Calculated properties

crystal, symmetry, case, functional, result
tetragonal ordered Hf0.5Zr0.5Ag, P4mm, -, vdW-DF3-opt2, electronic DOS in a window of about ±0.2 eV centered on the Fermi energy 0.543 states/eV per atom; mean magnitude of the group velocity on the Fermi surface 4.774 10⁵ m/s
orthorhombic AlGa3N2Sb2, Cmm2, -, MGGAC, electronic DOS in a window of about ±0.2 eV centered on the Fermi energy 0.204 states/eV per atom
cubic W3FeV4, Im-3m, +5.4% shear strain between [110] and [001], WC, electronic DOS in a window of about ±0.2 eV centered on the Fermi energy 0.546 states/eV per atom; E_strain 11.05 meV atom⁻¹; shear stress 4.976 GPa
tetragonal TiSc4Mg3, P4/mmm, -, MS-B86bl, electronic DOS in a window of about ±0.2 eV centered on the Fermi energy 0.980 states/eV per atom
L12 Pd3Ti, -, "+2% biaxial strain in the (001) plane, other dimensions held", rVV10, electronic DOS in a window of about ±0.2 eV centered on the Fermi energy 0.810 states/eV per atom; mean magnitude of the group velocity on the Fermi surface 1.736 10⁵ m/s; E_strain 12.60 meV atom⁻¹; ⟨σ∥⟩ (tension positive) 6.967 GPa
orthorhombic ZnCo2ZrHf, Imm2, +1.5% uniaxial strain along [010], revTPSS, electronic DOS in a window of about ±0.2 eV centered on the Fermi energy 0.903 states/eV per atom
PdAu, C2/m, -, DFT (r2SCAN), electronic DOS in a window of about ±0.2 eV centered on the Fermi energy 0.713 states/eV per atom; mean magnitude of the group velocity on the Fermi surface 3.854 10⁵ m/s
tetragonal Pt5MgAs, P4/mmm, -, hybrid DFT (HSE06), electronic DOS in a window of about ±0.2 eV centered on the Fermi energy 0.328 states/eV per atom
Sr2Zn2In2Al3Ga, C2, on the lattice of Sr2Zn2In2Cd3Ga, DFT (r2SCAN), electronic DOS in a window of about ±0.2 eV centered on the Fermi energy 0.316 states/eV per atom
Ir, I4/mmm, -, DFT (LDA), electronic DOS in a window of about ±0.2 eV centered on the Fermi energy 1.173 states/eV per atom; mean magnitude of the group velocity on the Fermi surface 6.614 10⁵ m/s
trigonal Ta2CN, P3m1, -3% biaxial strain in the (0001) plane, r2SCAN+rVV10, electronic DOS in a window of about ±0.2 eV centered on the Fermi energy 0.514 states/eV per atom; mean magnitude of the group velocity on the Fermi surface 3.971 10⁵ m/s; E_strain 24.16 meV atom⁻¹; ⟨σ∥⟩ (tension positive) -10.18 GPa
DyTi2Co2, I4/mmm, -, LDA+U, electronic DOS in a window of about ±0.2 eV centered on the Fermi energy 0.851 states/eV per atom; degree of spin polarisation around EF -6.59 %; maximum site-projected spin moment 5.001 μ_B